Computed values

crystal  symmetry  method  result
LaAgAs  P6<sub>3</sub>/mmc, No. 194  r2SCAN  site-projected magnetic moment of La 0.12 Bohr magnetons
LaCeO2S  P3m1  r2SCAN  site-projected magnetic moment of Ce 0.91 Bohr magnetons
RbCuCl<sub>3</sub>  P6<sub>3</sub>/mmc, No. 194  r2SCAN+rVV10  site-projected magnetic moment of Cu 0.57 Bohr magnetons; site-projected magnetic moment of Cl 0.12 Bohr magnetons
Li<sub>3</sub>Ni<sub>5</sub>OF<sub>11</sub>  P1, No. 1  r2SCAN+U  site-projected magnetic moment of O 0.06 Bohr magnetons
Cu<sub>2</sub>PS<sub>4</sub>  I-42m, No. 121  r2SCAN  site-projected magnetic moment of Cu 0.20 Bohr magnetons; site-projected magnetic moment of S 0.06 Bohr magnetons
cubic Cs2NaPuBr6 (cesium sodium plutonium bromide)  #225  r2SCAN+U  site-projected magnetic moment of Pu 4.79 Bohr magnetons
Na<sub>2</sub>Cu(SO<sub>4</sub>)<sub>2</sub>·2H<sub>2</sub>O  P2<sub>1</sub>/c, No. 14  r2SCAN+U  site-projected magnetic moment of Cu 0.76 Bohr magnetons
Cu<sub>2</sub>CrTi<sub>3</sub>S<sub>8</sub>  R-3m, No. 166  r2SCAN  site-projected magnetic moment of Ti 0.19 Bohr magnetons
NaAg<sub>2</sub>ZnBr<sub>6</sub>  C2/c, No. 15  r2SCAN+rVV10  site-projected magnetic moment of Ag 0.17 Bohr magnetons
Na<sub>2</sub>AlCrF<sub>8</sub>  Cmmm, No. 65  r2SCAN+U  site-projected magnetic moment of Cr 2.36 Bohr magnetons
Co<sub>5</sub>Ir  Pmmn, No. 59  r2SCAN  site-projected magnetic moment of Ir 0.83 Bohr magnetons
CaPu(BO<sub>3</sub>)<sub>2</sub>  R-3, No. 148  r2SCAN+U  site-projected magnetic moment of Pu 3.61 Bohr magnetons
Tl<sub>2</sub>PuF<sub>6</sub>  Immm, No. 71  r2SCAN+U  site-projected magnetic moment of Pu 3.55 Bohr magnetons
monoclinic MnH2Se2  #12  r2SCAN+rVV10  site-projected magnetic moment of Mn 3.22 Bohr magnetons; site-projected magnetic moment of Se -0.14 Bohr magnetons
Cs<sub>2</sub>Sc<sub>2</sub>PaSe<sub>6</sub>  C2/m, No. 12  r2SCAN+rVV10  site-projected magnetic moment of Pa 0.95 Bohr magnetons
Y<sub>6</sub>Ga<sub>2</sub>O  P2<sub>1</sub>/c, No. 14  r2SCAN  site-projected magnetic moment of Ga -0.04 Bohr magnetons
RbCdNpTe3  P21/m  r2SCAN+rVV10  site-projected magnetic moment of Np 3.84 Bohr magnetons
Fe3RuRh12  P4/mmm  r2SCAN  site-projected magnetic moment of Ru -0.05 Bohr magnetons
Rb<sub>3</sub>NpF<sub>8</sub>  I4/mmm, No. 139  r2SCAN+U  site-projected magnetic moment of Np 1.80 Bohr magnetons
W<sub>2</sub>Fe<sub>21</sub>P<sub>6</sub>  Fm-3m, No. 225  r2SCAN  site-projected magnetic moment of W -0.45 Bohr magnetons; site-projected magnetic moment of P -0.09 Bohr magnetons
Tl3CeMn2Se6  C2/m  r2SCAN+rVV10  site-projected magnetic moment of Ce 0.39 Bohr magnetons; site-projected magnetic moment of Mn 4.17 Bohr magnetons
MgFeW<sub>2</sub>N<sub>4</sub>  P2<sub>1</sub>/m, No. 11  r2SCAN  site-projected magnetic moment of Fe 3.34 Bohr magnetons
UCr<sub>2</sub>Al<sub>20</sub>  Fd-3m, No. 227  r2SCAN  site-projected magnetic moment of U 2.12 Bohr magnetons; site-projected magnetic moment of Cr 1.80 Bohr magnetons
YAl2CmO6  Imm2  r2SCAN  local magnetic moment on Cm 6.37 Bohr magnetons